Calculated properties

Crystal; Space group; System; Theory; Result
C; Fd-3m; pair made of a substitutional Be impurity and a substitutional Si impurity, charge -1, spin 1/2, about C3v symmetry, nucleus: Be with 3 C at 1.61 Å and 1 Si at 1.86 Å, part of the defect, 1.86 Å from the atom with the most spin; HSE06; "isotropic ⁹Be hyperfine coupling a -18.3 MHz; axial ⁹Be hyperfine coupling b (A∥ = a + 2b) -5.51 MHz; quadrupole coupling eQVzz/h of ⁹Be 1.68 MHz; field-gradient asymmetry η 0.00; net spin on the atom (in its Voronoi cell) 0.233 electrons; net s spin on the atom (in its PAW sphere) 0.015 electrons"
4H-SiC; -; pair made of Be on the Si site and an interstitial F atom, 4H polytype, charge 0, spin 1/2, on the hexagonal site of Si, about Cs symmetry, nucleus: Be with 1 F at 1.52 Å and 2 C at 1.71 Å, part of the defect, 2.46 Å from the atom with the most spin; HSE06; "isotropic ⁹Be hyperfine coupling a 1.72 MHz; axial ⁹Be hyperfine coupling b (A∥ = a + 2b) -1.13 MHz; quadrupole coupling eQVzz/h of ⁹Be -2.37 MHz; field-gradient asymmetry η 0.60; net spin on the atom (in its Voronoi cell) 0.036 electrons; net s spin on the atom (in its PAW sphere) -0.001 electrons"
monoclinic Ga2O3; -; pair made of Be on the Ga site and Ca on the Ga site, charge -1, spin 1/2, on the Ga site with 4 O at a mean 1.84 Å and the Ga site with 6 O at a mean 2.00 Å, about C1 symmetry, nucleus: Be with 4 O at 1.63 to 1.73 Å, part of the defect, 1.73 Å from the atom with the most spin; PBEsol on HSE06 geometries; "isotropic ⁹Be hyperfine coupling a 3.02 MHz; axial ⁹Be hyperfine coupling b (A∥ = a + 2b) -0.96 MHz; quadrupole coupling eQVzz/h of ⁹Be 0.56 MHz; net spin on the atom (in its Voronoi cell) -0.006 electrons"